VPd5 [Cmmm], (010) surface, 17.1 Å film by HISS -> theoretical band gap Eg 0.0 eV
Fe3Al5 [P4/mmm], (110) surface, 4.1 Å film by r2SCAN+SOC -> surface energy σ 1.5 J m⁻²
Pd3Bi [Pmma], Si substituting for Bi (site 2 of 2), 1 in 8 by DFT (PBEsol) -> density of states N(E) averaged over approximately EF ± 0.4 eV 0.577 states/eV per atom
SrIr2Ge2 [I4/mmm], (100) surface, 6.3 Å film by rVV10 -> E_vac − EF 4.1 eV